Simulation summary

Compound  Symmetry  Case  Theory  Remark  Result
Al3GaP3Sb  Pmm2, No. 25  -  r²SCAN+D4  without LO-TO splitting  highest phonon wavenumber at q = 0 (without LO–TO splitting) 448 cm-1
S2Sb2SnTe2  R3m, No. 160  ε_[1-100] = +1.6%, uniaxial  r²SCAN+rVV10  -  cell length c 39.69 Å; theoretical density 5.683 g/cm3; mean distance to the closest neighbouring atom 2.826 Å; d_min(Sn–first shell) 2.919 Å; maximum first-shell Sn–neighbour separation r_max 3.278 Å; mean strain normal to the load axis -0.508 %